Calculated properties

| Compound | Space group | Case | Theory | Remark | Smallest-magnitude principal value of the ¹¹B hyperfine tensor [MHz] | Principal ¹¹B hyperfine coupling constant with the second-largest absolute value [MHz] | Boron-11 HFC principal value (largest in magnitude) [MHz] | Core contribution to A_iso(¹¹B) [MHz] |
|---|---|---|---|---|---|---|---|---|
| cubic BN (boron nitride) | F-43m, no. 216 | substitutional cobalt impurity at the boron site, charge 0, spin 1, about Cs symmetry, nucleus: B with 4 N at 1.53 to 1.58 Å, 2.6 Å from the atom with the most spin, mean of 2 alike | HSE | in a test radical the isotropic part was over 25% off the all-electron value | 0.08 | 0.53 | 4.22 | 0.02 |